First-principles data

compound & method & remark & enthalpy of bond dissociation at 298 K [kJ mol⁻¹] & ΔrS(298 K, 1 bar) [J/(mol K)] \\
\hline
gas-phase reaction Mg(C5Me5)2 → Mg(C5Me5) + C5Me5 & PBE0-D3(BJ) & not checked against measurements & 300.3 & 216 \\